When chlorine substituting for sulfur (site 2 of 3) in triclinic AlPS₃Se [#1] (on 1 of 18 sublattice sites) is calculated with DFT (PBEsol), the calculated energy gap between occupied and unoccupied states is 0.364 eV.
When Cu2ZnSnSe4 [I-42m] is calculated with HSE03, the calculated energy gap between occupied and unoccupied states is 0.527 eV.
When Rh substituting for Zr (8-fold site) in Zr3GeO8 [I-42m] (1 in 6) is calculated with sX-LDA, the calculated energy gap between occupied and unoccupied states is 1.690 eV, the total spin magnetic moment of the cell is 1 μB and the max. atomic spin moment ms is 0.859 μB.
We ran HSE12 on nitrogen substituting for oxygen in cubic antiperovskite rubidium auride oxide (on 1 of 7 sublattice sites) and found that its calculated energy gap between occupied and unoccupied states is 0.719 eV, its total spin magnetic moment of the cell is 1 μB and its max. atomic spin moment ms is 0.962 μB.
When trigonal Hg₄Zn₂Se₃Te₃ [#156] is calculated with optB88-vdW, the calculated energy gap between occupied and unoccupied states is 0.000 eV.
We ran hybrid DFT (HSE06) on neutral antisite tellurium on the tungsten sublattice in hexagonal WMoSe₃Te [#187] (supercell size: 48 atoms) (remark: doubtful: a hybrid seldom loses a moment, so this one has probably kept a false state from its start) and found that its calculated energy gap between occupied and unoccupied states is 0.119 eV, its total spin magnetic moment of the cell is 0.000 μB and its max. atomic spin moment ms is 0.005 μB.
When arsenic substituting for sulfur in monoclinic AgAuS [#11] (on 1 of 12 sublattice sites) is calculated with SG4, the calculated energy gap between occupied and unoccupied states is 0.000 eV.
We ran DFT (PBEsol) on phosphorus substituting for silicon (site 3 of 3) in orthorhombic ordered Sn₀.₃₇₅Si₀.₆₂₅ [#42] (on 1 of 20 sublattice sites) and found that its calculated energy gap between occupied and unoccupied states is 0.000 eV.
We ran hybrid DFT (HSE06) on mercury substituting for indium in cubic MgLaZnIn [#216] (with 12.5% mercury) and found that its calculated energy gap between occupied and unoccupied states is 0.000 eV.
When a neutral bismuth vacancy in monoclinic In₂BiSbTe₄ [#10] (supercell size: 32 atoms) is calculated with hybrid DFT (HSE06), the calculated energy gap between occupied and unoccupied states is 0.000 eV.
We ran DFT (r2SCAN) on Zn substituting for Ga (site 2 of 3) in Ga3Al3AsSb5 [P3m1] (1 in 12) and found that its calculated energy gap between occupied and unoccupied states is 0.000 eV.
When N substituting for O in HHgOF [P212121] (1 in 8) is calculated with DD-RSH-CAM, the calculated energy gap between occupied and unoccupied states is 3.366 eV, the total spin magnetic moment of the cell is 1 μB and the max. atomic spin moment ms is 0.432 μB.
We ran M06-SX on tin substituting for antimony (site 3 of 5) in trigonal Ga₄Al₂AsSb₅ [#156] (on 1 of 20 sublattice sites) and found that its calculated energy gap between occupied and unoccupied states is 0.000 eV.
We ran MS0 on nickel substituting for copper in tetragonal CuHg₂GaTe₄ [#121] (on 1 of 4 sublattice sites) and found that its calculated energy gap between occupied and unoccupied states is 0.000 eV.
We ran hybrid DFT (HSE06) on neutral lithium at an interstitial site in tetragonal SrCaCu₂F₈ [#82] (supercell size: 24 atoms) and found that its calculated energy gap between occupied and unoccupied states is 0.114 eV, its total spin magnetic moment of the cell is 3 μB and its max. atomic spin moment ms is 0.818 μB.
When Be substituting for Pd in pyrite-type PdN2 [Pa-3] (1 in 8) is calculated with DFT (r2SCAN), the calculated energy gap between occupied and unoccupied states is 0.000 eV.
When monoclinic Sn₄Ge₃Si₅ [#6] is calculated with hybrid DFT (HSE06), the calculated energy gap between occupied and unoccupied states is 0.131 eV.
We ran DD-r2SCANH on a neutral F vacancy (site 2 of 5) in Ag3PtF7 [Cm] (33-atom cell) and found that its calculated energy gap between occupied and unoccupied states is 2.767 eV, its total spin magnetic moment of the cell is 1 μB and its max. atomic spin moment ms is 0.488 μB.
We ran PBEsol+D3(BJ) on orthorhombic ordered Sn₀.₂₅Si₀.₂₅Ge₀.₅ [#25] (remark: doubtful: the k-points may have missed a band edge, or a crossing of bands) and found that its calculated energy gap between occupied and unoccupied states is 0.144 eV.
When substitutional boron in hexagonal carbon (C) [#191] (on 1 of 36 sublattice sites) is calculated with hybrid DFT (HSE06), the calculated energy gap between occupied and unoccupied states is 0.000 eV.
When a neutral platinum interstitial in tetragonal PtSe [#84] (supercell size: 32 atoms) is calculated with hybrid DFT (HSE06), the calculated energy gap between occupied and unoccupied states is 0.073 eV.
We ran hybrid DFT (HSE06) on a neutral Te-on-Pb antisite in Pb2CdTe3 [Immm] (30-atom cell) and found that its calculated energy gap between occupied and unoccupied states is 0.000 eV.
We ran DFT (r2SCAN) on phosphorus substituting for selenium in rhombohedral Hg₂Zn₂SeTe₃ [#160] (on 1 of 4 sublattice sites) and found that its calculated energy gap between occupied and unoccupied states is 0.000 eV.
When arsenic substituting for sulfur (next to 3 Sn) in trigonal HfSnSSe₃ [#156] (on 1 of 6 sublattice sites) is calculated with optB88-vdW, the calculated energy gap between occupied and unoccupied states is 0.000 eV.